## kesterite ZnCu$_{2}$GeTe$_{4}$, Mn on the Ge site, 1/4 substitution
DFT-PBEsol results
remark: doubtful: the moment doesn't fit the electron count, so bands are partly filled on this k-mesh
net spin magnetisation per cell: 3.224 μB
maximum spin magnetic moment on a single atom: 3.723 μB

## monazite-type BiPO$_{4}$ (#14), Ge on the P site, 1/4 substitution
DFT-PBEsol results
remark: doubtful: the moment doesn't fit the electron count, so bands are partly filled on this k-mesh
net spin magnetisation per cell: 0.848 μB
maximum spin magnetic moment on a single atom: 0.129 μB

## rutile GeO$_{2}$, Mo on the Ge site, 1/8 substitution
DFT-r2SCAN results
net spin magnetisation per cell: 2 μB

## rock-salt BaO, Si on the O site, 1/27 substitution
DFT-PBEsol results
net spin magnetisation per cell: 2 μB
maximum spin magnetic moment on a single atom: 0.987 μB